DFT (PBEsol) predicts that the Ba-Ag-Cu compound Ba2AgCu [R3m, rhombohedral] has a mean density of states in a window of roughly ±0.4 eV centred on EF of 0.761 states/eV per atom.
HISS gives the point defect Cu(Co) in Zr-Co-Pb compound Zr5CoPb3 [P63/mcm, hexagonal] (1/4 substitution) a mean density of states in a window of roughly ±0.4 eV centred on EF of 0.620 states/eV per atom.
HSE06 hybrid DFT gives V2WNi [P4/mmm] a mean density of states in a window of roughly ±0.4 eV centred on EF of 0.855 states/eV per atom.
revTPSS predicts that a neutral Te-on-Pt antisite in Pt3SeTe5 [P31m] (27-atom cell) has a mean density of states in a window of roughly ±0.4 eV centred on EF of 0.412 states/eV per atom.
r2SCAN+SOC predicts that the point defect v(Si)× (9-fold site) in zirconium molybdenum silicide (Zr3MoSi2) [Pmc21, orthorhombic] (24-atom supercell) has a mean density of states in a window of roughly ±0.4 eV centred on EF of 0.770 states/eV per atom.
r2SCAN meta-GGA predicts that rhodium platinum boride (RhPt2B) [Pmmn, orthorhombic] has a mean density of states in a window of roughly ±0.4 eV centred on EF of 0.653 states/eV per atom.
rVV10 predicts that the point defect Cr(Nb) in zirconium niobium telluride (ZrNbTe4) [P-3m1, trigonal] (1/4 substitution) has a mean density of states in a window of roughly ±0.4 eV centred on EF of 0.513 states/eV per atom, a near-EF spin polarization of -2.28 %, a total magnetic moment per cell of 3.154 Bohr magnetons and a highest spin moment of any atom of 2.857 Bohr magnetons.
r2SCAN meta-GGA predicts that the point defect Hf(Ti) in Ti-In compound Ti2In5 [P4/mbm, tetragonal] (1/8 substitution) has a mean density of states in a window of roughly ±0.4 eV centred on EF of 0.614 states/eV per atom.
HSE06 hybrid DFT predicts that a neutral Hf vacancy in HfFe5 [F-43m] (24-atom cell) has a mean density of states in a window of roughly ±0.4 eV centred on EF of 0.410 states/eV per atom, a near-EF spin polarization of -42.17 %, a total magnetic moment per cell of 51.49 Bohr magnetons and a highest spin moment of any atom of 3.226 Bohr magnetons.
r2SCAN meta-GGA predicts that the Y-Sn compound Y5Sn3 [I4/mcm, tetragonal] has a mean density of states in a window of roughly ±0.4 eV centred on EF of 0.927 states/eV per atom.
TASK gives the point defect Pt(Ru) (site 1 of 4) in Ru-Rh compound Ru4Rh [P-3m1, trigonal] (doped with 12.5% platinum) a mean density of states in a window of roughly ±0.4 eV centred on EF of 0.976 states/eV per atom.
r2SCAN+D3(BJ) predicts that Hf3Ta2S3Se7 [P3m1, trigonal] has a mean density of states in a window of roughly ±0.4 eV centred on EF of 0.310 states/eV per atom.
DFT (PBEsol) predicts that A-site-ordered perovskite YCr4Cu3O12 has a mean density of states in a window of roughly ±0.4 eV centred on EF of 0.441 states/eV per atom, a near-EF spin polarization of 65.58 % and a highest spin moment of any atom of 1.735 Bohr magnetons.
HSE03 gives the point defect v(Sn)× in La-Ga-Sn compound La2Ga2Sn [P4/mbm, tetragonal] (30-atom supercell) a mean density of states in a window of roughly ±0.4 eV centred on EF of 0.571 states/eV per atom.
rev-vdW-DF2 gives hafnium tantalum carbide (Hf2Ta2C3) [P-1, triclinic] a mean density of states in a window of roughly ±0.4 eV centred on EF of 0.280 states/eV per atom.
HSE06 hybrid DFT predicts that the point defect v(Mg)× in Mg-In-Bi compound Mg2In5Bi [Pbam, orthorhombic] (32-atom supercell) has a mean density of states in a window of roughly ±0.4 eV centred on EF of 0.397 states/eV per atom.
DFT (PBEsol) gives a neutral Y vacancy in Y2RhGa6 [P-3] (27-atom cell) a mean density of states in a window of roughly ±0.4 eV centred on EF of 0.498 states/eV per atom.
r2SCAN meta-GGA gives Pd substituting for Ni in RhCo3Ni2Al6 [Fmmm] (1 in 4) (remark: doubtful) a mean density of states in a window of roughly ±0.4 eV centred on EF of 0.273 states/eV per atom, a near-EF spin polarization of 24.02 %, a total magnetic moment per cell of 5.047 Bohr magnetons and a highest spin moment of any atom of 1.185 Bohr magnetons.
DFT-LDA predicts that a neutral Ta-on-Mo antisite in VMo2TaS8 [P-6m2] (36-atom cell) has a mean density of states in a window of roughly ±0.4 eV centred on EF of 0.436 states/eV per atom, a near-EF spin polarization of -5.96 %, a total magnetic moment per cell of 2.139 Bohr magnetons and a highest spin moment of any atom of 0.650 Bohr magnetons.
OFR2 gives the Zr-Zn-Sn compound Zr2Zn3Sn3 [Pmmm, orthorhombic] a mean density of states in a window of roughly ±0.4 eV centred on EF of 0.469 states/eV per atom.
r2SCAN meta-GGA predicts that the Pt-Au-In compound PtAu3In2 [C2/m, monoclinic] has a mean density of states in a window of roughly ±0.4 eV centred on EF of 0.304 states/eV per atom.
HSE03 gives the point defect v(Cu)× (site 4 of 4) in Ag-Cu-In compound AgCu8In3 [P3m1, trigonal] (36-atom supercell) a mean density of states in a window of roughly ±0.4 eV centred on EF of 0.274 states/eV per atom.
r2SCAN meta-GGA predicts that the point defect Ca(La) (site 2 of 2) in La6PSb5 [C2/m, monoclinic] (1/18 substitution) (remark: doubtful) has a mean density of states in a window of roughly ±0.4 eV centred on EF of 0.275 states/eV per atom.
r2SCAN meta-GGA gives the point defect Hg(Zn) in Sc-Zn-In compound Sc6ZnIn [P4/mmm, tetragonal] (1/4 substitution) a mean density of states in a window of roughly ±0.4 eV centred on EF of 1.334 states/eV per atom.